Simulation summary

1. cubic LuS(100) grown on cubic GeTe(100): r2SCAN+rVV10 closest atomic contact across the interface 2.90 Å, interface dipole Δ -1.57 eV
2. tetragonal TlSe(110) grown on orthorhombic KAuO2(011): r2SCAN+rVV10 work per unit area to separate the interface into two free surfaces 0.28 J m-2, closest atomic contact across the interface 2.87 Å, interface dipole Δ 0.18 eV
3. a-Al0.8Si0.2O1.6/GaN: r2SCAN with hybrid band edges (remark: a learned potential made the glass) VBM of GaN relative to Al0.8Si0.2O1.6 1.208 eV
4. a-Hf0.8Er0.2O1.9/InP: dielectric-dependent PBE0 (remark: a learned potential made the glass; this method failed its lab check; 4f levels left out) calculated band gap of the dielectric 6.235 eV
5. hexagonal MoSe2(0001)/hexagonal MoS2(0001) heterojunction: r2SCAN+rVV10 with HSE06 band edges VBM of MoSe2 relative to MoS2 0.48 eV, CBM of MoSe2 relative to MoS2 0.43 eV
6. tetragonal Sn(101) grown on orthorhombic P(010): r2SCAN+rVV10 closest atomic contact across the interface 3.09 Å, interface dipole Δ -0.42 eV
7. AgMg(110)/C54-type TiSi2(010) stack: r2SCAN+rVV10 reversible work per unit area to separate the interface into two free surfaces 1.94 J m-2, Wad (capped at 2γ_metal) 1.94 J m-2, Young's contact angle 39 deg, interfacial spacing d 1.94 Å
8. hexagonal Sc5Si3(0001) grown on tetragonal Ti5Si4(100): r2SCAN+rVV10 work per unit area to separate the interface into two free surfaces 2.94 J m-2, closest atomic contact across the interface 2.45 Å, work function of Sc5Si3 minus that of Ti5Si4 -1.31 eV
9. interface between La2Ni3 and AlGaAs2(001): r2SCAN with HSE06 band edges (remark: this method failed its lab check) φBn 0.39 eV, φBp 1.35 eV
10. cubic Si(110)/trigonal HfS2(0001) heterojunction: r2SCAN+rVV10 with HSE06 band edges VBM of Si relative to HfS2 0.81 eV, CBM of Si relative to HfS2 0.08 eV
11. Mn3W/a-SiO2: r²SCAN (remark: a learned potential made the glass) EWF 3.991 eV, work function of the metal surface exposed by separating the interface 4.354 eV, work per unit area to separate the interface without relaxation 1.398 J m-2
12. P63/mmc InSe(0001) on Pnma Sr2Si(100): r2SCAN+rVV10 with HSE06 band edges VBM of InSe relative to Sr2Si -1.31 eV, CBM of InSe relative to Sr2Si -0.98 eV
13. tetragonal VNi3(001) grown on tetragonal ZrO2(001): r2SCAN+rVV10 (remark: this method failed a lab check: work of separation) work per unit area to separate the interface into two free surfaces 3.02 J m-2
14. hexagonal CuI(11-20) grown on cubic Lu2O3(100): r2SCAN+rVV10 work per unit area to separate the interface into two free surfaces 1.01 J m-2, closest atomic contact across the interface 1.85 Å, interface dipole Δ 1.33 eV
15. Re(0001)/MgTiO3(10−14) stack: r2SCAN+rVV10 (remark: this method failed a lab check: a work of adhesion's change between two substrates) reversible work per unit area to separate the interface into two free surfaces 1.42 J m-2, Wad (capped at 2γ_metal) 1.42 J m-2, Young's contact angle 124 deg
16. junction between Zn0.875Cd0.125O and ZnO on GaN(0001): HSE06 with spin–orbit coupling CBM of ZnO relative to Zn0.875Cd0.125O 0.313 eV, calculated band gap of Zn0.875Cd0.125O 2.096 eV, calculated band gap of ZnO 2.459 eV
17. P-6m2 WC(11-20) on Pnma SrZnO2(001): r2SCAN+rVV10 (remark: this method failed a lab check: work of separation) work per unit area to separate the interface into two free surfaces 2.40 J m-2
18. NaTl-type LiGa(100) grown on orthorhombic CaSc2O4(001): r2SCAN+rVV10 closest atomic contact across the interface 1.80 Å, interface dipole Δ 0.73 eV
19. Mg substituting for Ga or In at the TiN(001)/In0.5Ga0.5As(001) interface, 1.44 x 10^14 cm^-2: r²SCAN (remark: an idealized interface; this method failed its lab check on Si and Ge) substitutional impurity energy on the indium site in the bulk region of In0.5Ga0.5As, referenced to the principal interface site 0.62 eV, substitutional impurity energy on the gallium site in the bulk region of In0.5Ga0.5As, referenced to the principal interface site 0.49 eV, E(Ga site, 6th atomic layer of In0.5Ga0.5As) − E(main interface site) 0.38 eV, energy with respect to the main interfacial site when substituting for indium in the fourth atomic layer of In0.5Ga0.5As 0.29 eV, energy with respect to the main interfacial site when substituting for gallium in the fourth atomic layer of In0.5Ga0.5As 0.00 eV, E_rel (Ga site, In0.5Ga0.5As atomic layer 2, main interface site = 0) 0.14 eV
20. hexagonal PtSb(10-10)/cubic GeTe(100) Schottky contact: r2SCAN+rVV10 with HSE06 band edges (remark: this method failed a lab check: a barrier's change between two metals on one substrate) φBn 0.59 eV, φBp -0.31 eV
21. crystalline Pt3Ag/a-ZrO2, with 7 interfacial O atoms per nm²: r²SCAN (remark: a learned potential made the glass; this method failed its lab check) EWF 6.309 eV
22. orthorhombic Zn2SnO4(101) [spinel (111)]/trigonal Hf2N2S(0001) heterojunction: r2SCAN+rVV10 with HSE06 band edges VBM of Zn2SnO4 relative to Hf2N2S -1.92 eV, CBM of Zn2SnO4 relative to Hf2N2S -0.86 eV
23. a-B0.7Hf0.3O1.65/4H-SiC: r²SCAN (remark: a learned potential made the glass) density of the dielectric 4.032 g cm⁻³, optical dielectric constant of the insulator 2.615
24. I-42d MgGeAs2(100) on I-42d MgGeP2(100), fit 3: r2SCAN+rVV10 (remark: not checked against measurements) VBM of MgGeAs2 relative to MgGeP2 0.43 eV, CBM of MgGeAs2 relative to MgGeP2 -0.04 eV
25. Sn(100)/CaF2(111) stack: r2SCAN+rVV10 (remark: this method failed a lab check: a work of adhesion's change between two substrates) reversible work per unit area to separate the interface into two free surfaces 0.28 J m-2, Wad (capped at 2γ_metal) 0.28 J m-2, Young's contact angle 122 deg
26. a-Ti0.8Hf0.2O1.45N0.36/GaN: r2SCAN with hybrid band edges (remark: a learned potential made the glass) VBM of GaN relative to Ti0.8Hf0.2O1.45N0.36 0.228 eV
27. interface between Sb and InP(001): r2SCAN with HSE06 band edges (remark: this method failed a lab check: a barrier's change between two contacts on one III–V crystal; this method failed a lab check: a barrier's change between two nitrides or other such compounds on Si or Ge) φBn 0.49 eV, φBp 0.85 eV
28. interface between LaB6 and O-terminated diamond(111): r2SCAN with HSE06 band edges (remark: this method failed its lab check) φBn 2.71 eV, φBp 2.58 eV
29. Ia-3 Lu2O3(110) on Pm-3m LaAlO3(110): r2SCAN+rVV10 with HSE06 band edges VBM of Lu2O3 relative to LaAlO3 0.29 eV, CBM of Lu2O3 relative to LaAlO3 1.14 eV
30. CrB-type NiB(010) grown on InSe(0001) (P-6m2): r2SCAN+rVV10 closest atomic contact across the interface 2.54 Å, interface dipole Δ 0.57 eV
31. Cr3Ga on GaN(000-1): r2SCAN with HSE06 band edges (remark: this method failed its lab check) φBn 1.08 eV, φBp 2.07 eV
32. F-43m InAs(110) on I-42d AgAlTe2(110): r2SCAN+rVV10 with HSE06 band edges (remark: not checked against measurements) VBM of InAs relative to AgAlTe2 0.22 eV, CBM of InAs relative to AgAlTe2 -1.45 eV